{"formula": "low-density a-InGaZnO₄ (5.53 g/cm³) with interstitial H", "case": "sample #5 (168 atoms), Fermi level at the CBM, relative to ½H₂", "xc": "HSE06 (relaxed in HSE06)", "remark": "a learned potential made the glass; the activation energy is too high, to judge by measurements", "lowest formation energy plus long-range migration barrier (charge +1) [eV]": 0.30}
{"formula": "low-cristobalite SiO₂(101) (single-silanol coverage: 4.9 nm⁻²)", "case": "band of the Mo-N stretch of N bonded to two C and Mo (mixed with the rock of CH3 bonded to C; skeletal bend at Mo bonded to three N and O; one mode per cell) at the reacting site after the step O-H* + Mo(NtBu)2(NMe2)2 → O-Mo(NtBu)2(NMe2)* + HNMe2, lateral cell size 1.6 nm²", "xc": "PBEsol", "remark": "not checked against measurements; the product may have lower forms", "infrared intensity (per cell, field normal to the surface) [km/mol]": 1.1}
{"formula": "Ru(0001) with adsorbed CH₂CH₂OH", "xc": "RPBE//rev-vdW-DF2", "remark": "the same calculation in rev-vdW-DF2 missed its lab check", "formation energy (against CH4(g), H2O(g) and H2(g)) [eV]": 2.50}
{"formula": "amorphous HfO2 with 6.7 OH per nm²", "case": "(cyclopentadienyl)tris(dimethylamido)hafnium adsorbed on a full inhibitor layer of iodoethane (bound by EtI → C2H5* + I*; 1.7 per nm²), less one molecule per cell,, 1.19 nm² cell", "xc": "r2SCAN+rVV10", "remark": "one patch of a glass that a learned potential made", "shortest distance from the molecule's C to the surface's Hf [Å]": 3.19, "height of the precursor's Hf above the undisturbed layer's top heavy atom [Å]": 0.2, "net Bader charge of the adsorbed molecule [e]": 0.00}